compound  symmetry  case  functional  remark  result
Ba3SnN  P4/mmm  -  DFT (r2SCAN)  -  G-modulus 21 GPa; E-modulus 54 GPa
In<sub>2</sub>LaSe<sub>4</sub>  No. 166  (0001) surface plane  rev-vdW-DF2  -  E<sub>vac</sub> − E<sub>F</sub> 4.59 eV
Al<sub>3</sub>NiZr<sub>2</sub>  No. 166  -  DFT (r2SCAN)  -  spin polarization of the current (negative for minority spin) 0.00 %; smallest principal value of the plasma frequency tensor 1.71 eV; max. eigenvalue of the ω<sub>p</sub> tensor 2.10 eV; resistivity–mean free path product 42.9 10⁻¹⁶ Ω m²; resistivity–mean free path product along the most favorable axis 38.7 10⁻¹⁶ Ω m²; ρλ along the worst axis 54.8 10⁻¹⁶ Ω m²
Pd<sub>5</sub>GeSb  No. 173  -  r2SCAN+rVV10  -  average volume per atom 15.9 A^3/atom
Chevrel-phase Mo<sub>6</sub>NaSe<sub>8</sub>  -  -  DFT (r2SCAN)  -  bulk modulus K 43 GPa
CdHg<sub>2</sub>MgTe<sub>4</sub>  No. 82  -  r2SCAN+rVV10  -  theoretical density 6.34 g cm⁻³; formation energy with respect to competing phases 11 meV/atom; cohesive energy 2.29 eV per atom
AlBa<sub>2</sub>Ge<sub>2</sub>  No. 12  -  DFT (r2SCAN)  -  theoretical density 4.37 g cm⁻³; formation energy with respect to competing phases 248 meV/atom; cohesive energy 3.47 eV per atom; density of states at the Fermi level 0.34 per eV per atom
Au<sub>12</sub>Pd<sub>5</sub>Ba<sub>2</sub>  No. 166  compare: mixture  RPBE against the same mixture relaxed again  -  energy above the competing-phase mixture (RPBE) 2 meV/atom
beta-Al<sub>2</sub>Ca<sub>3</sub>N<sub>4</sub>  -  -  DFT (r2SCAN)  -  magnetization M 0.00 μB per atom
Ge<sub>4</sub>Te<sub>3</sub>Se  No. 160  neutral tellurium vacancy (V<sub>Te</sub>)  r2SCAN+rVV10  -  net magnetic moment of the vacancy supercell relative to the pristine supercell 0.00 μ_B
Sc6NiTe2  P-62m  -  r2SCAN+rVV10  -  magnetization M 0.07 μB per atom
Ti<sub>7</sub>HfSr<sub>8</sub>O<sub>24</sub>  No. 107  -  DFT (r2SCAN)  -  theoretical density 5.43 g cm⁻³; formation energy with respect to competing phases 10 meV/atom; cohesive energy 6.51 eV per atom
In<sub>2</sub>AuPd  No. 225  -  RPBE  on (111)  E<sub>pzc</sub> from RPBE -0.38 V; areal double-layer capacitance C<sub>dl</sub> from DFT-RPBE 16.1 μF/cm²
HgY<sub>7</sub>S<sub>5</sub>  No. 63  -  r2SCAN+rVV10  -  bulk modulus K 90 GPa
GaHf<sub>36</sub>Si<sub>17</sub>C<sub>18</sub>  No. 187  NSP calculation  DFT (r2SCAN)  -  average volume per atom 15.5 A^3/atom
InGaS3  Cmc21  -  a fit to the RPA's screening (on r2SCAN's bands)  -  range-separation parameter of the model dielectric function 1.26 Å⁻¹
HfBr<sub>2</sub>F<sub>2</sub>  No. 123  -  HSE06+D3  -  average volume per atom 29.6 A^3/atom
ZrCo4Al  F-43m  (111) surface  DFT (r2SCAN)  -  specific surface energy 2.23 J/m²
triclinic V<sub>2</sub>CuO<sub>6</sub>  -  (0 1 -1) surface plane  r2SCAN+U+rVV10  -  ionization energy 8.35 eV
BeB<sub>2</sub>  No. 191  -  DFT (r2SCAN)  -  magnetization M 0.00 μB per atom
CsCl-type AlRu  -  (1 1 0) surface plane, sites: 1  RPA, on RPBE's structures  -  E<sub>ads</sub>^RPA(CO) -1.82 eV
LiRuP  P4/nmm  -  DFT (r2SCAN)  -  elongation of the equilibrium morphology 1; flatness of the minimum-surface-energy crystal shape 3.14; proportion of the equilibrium particle surface occupied by the dominant facet type 59 %; area-averaged γ of the equilibrium crystal shape (ECS) 0.94 J/m²; formation energy E<sub>f</sub> of 5 nm NPs -0.637 eV per atom; Wulff shape sphericity Ψ 0.75
FeNi<sub>15</sub>Sr<sub>16</sub>O<sub>48</sub>  No. 8  -  r2SCANh  -  enthalpy of formation -1.96 eV per atom
bixbyite In<sub>2</sub>O<sub>3</sub>  No. 206  boron interstitial defect (B<sub>i</sub>)  DFT (r2SCAN)  -  relaxation volume Ω<sub>rel</sub> of an interstitial boron atom 27.2 Å³; net spin moment change of the simulation cell after inserting one boron atom 0.00 μ_B
ScVO3  Ibca  -  r2SCAN+U  -  theoretical density 4.29 g cm⁻³; formation energy with respect to competing phases 11 meV/atom
OsBa<sub>3</sub>N<sub>3</sub>  No. 176  -  DFT (r2SCAN)  -  G-modulus 29 GPa; E-modulus 74 GPa
Zn<sub>2</sub>AgBO<sub>4</sub>  No. 121  -  hybrid DFT (HSE06)  -  computed smallest direct band-gap energy E<sub>g</sub>,dir 3.11 eV; computed band gap with SOC 2.09 eV
Bi<sub>4</sub>Se<sub>3</sub>S<sub>3</sub>  No. 26  -  r2SCAN+rVV10  -  G-modulus 17 GPa; E-modulus 44 GPa
TcZr<sub>7</sub>O<sub>16</sub>  No. 1  -  DFT (r2SCAN)  -  average volume per atom 11.4 A^3/atom
Pt<sub>5</sub>Fe  No. 65  -  DFT (r2SCAN)  -  elongation of the equilibrium morphology 1.01; flatness of the minimum-surface-energy crystal shape 1.09; area-averaged γ of the equilibrium crystal shape (ECS) 1.836 J/m²; formation energy E<sub>f</sub> of 5 nm NPs 0.001 eV per atom; Wulff shape sphericity Ψ 0.92
SnPt<sub>2</sub>Y  No. 194  (10-11) surface plane  r2SCAN+rVV10  -  E<sub>vac</sub> − E<sub>F</sub> 3.45 eV
HfMgN<sub>2</sub>  No. 141  -  DFT (r2SCAN)  -  theoretical density 8.59 g cm⁻³; formation energy with respect to competing phases -158 meV/atom; cohesive energy 6.09 eV per atom